Task: estimate the r2SCAN meta-GGA result for In1 S6 Sc3 [No. 146].
Answer: lattice thermal conductivity along a at 300 K by the Boltzmann equation in r2SCAN 2.75 W/(m K), lattice thermal conductivity along b at 300 K by the Boltzmann equation in r2SCAN 2.75 W/(m K), lattice thermal conductivity along c at 300 K by the Boltzmann equation in r2SCAN 3.14 W/(m K), free path beyond which half of the heat is carried at 300 K by the Boltzmann equation in r2SCAN 47.9 nm, mean lattice thermal conductivity with one isotope of each element at 300 K by the Boltzmann equation in r2SCAN 2.88 W/(m K) and share of the heat-carrying phonons' scattering that is by four-phonon collisions at 300 K by the Boltzmann equation in r2SCAN 5.9 %

Task: estimate the r²SCAN+rVV10 result for ordered BeTe0.6Se0.4 [No. 119].
Answer: lattice thermal conductivity along a at 300 K by the Boltzmann equation in r2SCAN 44.35 W/(m K), lattice thermal conductivity along b at 300 K by the Boltzmann equation in r2SCAN 44.35 W/(m K), lattice thermal conductivity along c at 300 K by the Boltzmann equation in r2SCAN 23.38 W/(m K), free path beyond which half of the heat is carried at 300 K by the Boltzmann equation in r2SCAN 120.9 nm, mean lattice thermal conductivity with one isotope of each element at 300 K by the Boltzmann equation in r2SCAN 52.23 W/(m K) and share of the heat-carrying phonons' scattering that is by four-phonon collisions at 300 K by the Boltzmann equation in r2SCAN 6.6 %